DFT results

Pt3Hg (Pm-3m), (111) surface, 4.6 Å film; optB88-vdW; electron work function: 5.42 eV
LaRhSi$_{3}$(100) (I4mm, no. 107), 6.4 Å film; rev-vdW-DF2; electron work function: 4.13 eV
Pd$_{3}$Ni(001) (C2/c, no. 15), 6.6 Å film; vdW-DF-cx; electron work function: 5.23 eV
GdYGe$_{2}$(010) (Amm2, no. 38), 4.3 Å film; PBEsol+U; electron work function: 3.73 eV